low-density non-crystalline InGaZnO$_4$ (mass density 5.24 g/cm³), O atom (bonded to 1 In, 1 Ga and 1 Zn; 3.66 Å from the defect) at interstitial H (charge -1; as a hydroxyl; nearest metals Zn at 2.6 Å, In at 2.7 Å, Ga at 3.4 Å, Ga at 3.5 Å and Zn at 3.6 Å) by LAK on r2SCAN geometries (remark: such values missed their lab check; a learned potential made the glass; metals trap two of the electrons, and in HSE06 such forms are almost never as stable as charge +1; includes a lasting rearrangement of the glass) => ¹⁷O quadrupolar coupling constant C_Q 2.14 MHz
amorphous InZnO_x (In/Zn = 1/5), O atom (bonded to 4 Zn; 3.37 Å from the defect) at an O vacancy (charge 0; the missing O was bonded to 4 Zn; nearest metals Zn at 1.7 Å, Zn at 1.7 Å, Zn at 1.8 Å, Zn at 2.4 Å and Zn at 3.2 Å) by LAK on r2SCAN geometries (remark: such values missed their lab check; a learned potential made the glass) => ¹⁷O quadrupolar coupling constant C_Q -2.29 MHz
amorphous In-Ga-Zn-O (In:Ga:Zn = 1:3:2), O atom (bonded to 1 In, 1 Ga and 1 Zn; 3.25 Å from the defect) at interstitial H (charge -1; as a hydroxyl; nearest metals Zn at 2.7 Å, Ga at 2.7 Å, Ga at 2.9 Å, In at 2.9 Å and Ga at 3.2 Å) by HSE06 on r2SCAN geometries (remark: such values missed their lab check; a learned potential made the glass; metals trap two of the electrons, and in HSE06 such forms are almost never as stable as charge +1) => ¹⁷O quadrupolar coupling constant C_Q 5.27 MHz
amorphous Ga$_2$O$_3$ (a-Ga$_2$O$_3$), O atom (bonded to 3 Ga at 1.81 to 1.94 Å), defect-free, quenched sample 5 by r²SCAN (remark: such values missed their lab check; a learned potential made the glass) => ¹⁷O quadrupolar coupling constant C_Q -5.70 MHz, η$_Q$ 0.77
amorphous In-Ga-Zn oxide (In:Ga:Zn = 1:3:6), O atom (bonded to 1 In, 1 Ga and 2 Zn; 2.64 Å from the defect) at an O vacancy holding two H (charge 0; as two H on metals; the missing O was bonded to 3 In and 1 Zn; nearest metals Zn at 2.3 Å, In at 2.3 Å, In at 2.4 Å, In at 2.5 Å and In at 3.0 Å) by r²SCAN (remark: such values missed their lab check; a learned potential made the glass) => ¹⁷O quadrupolar coupling constant C_Q -1.29 MHz, η$_Q$ 0.00
amorphous GaZnO_x (Ga/Zn = 1/5), O atom (bonded to 3 Zn; to 4 Zn without the defect; 3.80 Å from the defect) at an O vacancy (charge 0; the missing O was bonded to 4 Zn; nearest metals Zn at 1.5 Å, Zn at 1.8 Å, Zn at 1.9 Å, Zn at 2.5 Å and Zn at 3.3 Å) by HSE06 on r2SCAN geometries (remark: such values missed their lab check; a learned potential made the glass) => ¹⁷O quadrupolar coupling constant C_Q -1.88 MHz
amorphous In-Ga-Zn-O (In:Ga:Zn = 3:2:1), O atom (bonded to 3 In and 1 Ga; 3.21 Å from the defect) at an O vacancy (charge 0; the missing O was bonded to 1 In, 1 Ga and 1 Zn; nearest metals Zn at 1.6 Å, Ga at 1.6 Å, In at 2.2 Å, Ga at 3.2 Å and Ga at 3.7 Å) by HSE06 on r2SCAN geometries (remark: such values missed their lab check; a learned potential made the glass; the sign means little, as η is near 1) => ¹⁷O quadrupolar coupling constant C_Q 2.75 MHz
amorphous In-Ga-Zn oxide (In:Ga:Zn = 1:4:1), O atom (bonded to 1 In and 2 Ga; to 3 Ga without the defect; 2.56 Å from the defect) at interstitial H (charge -1; as H on metal; nearest metals Ga at 1.7 Å, Zn at 1.9 Å, Ga at 2.5 Å, Ga at 2.6 Å and Ga at 3.2 Å) by r²SCAN (remark: such values missed their lab check; a learned potential made the glass; usually not the lowest form at this charge) => ¹⁷O quadrupolar coupling constant C_Q 5.26 MHz, η$_Q$ 0.61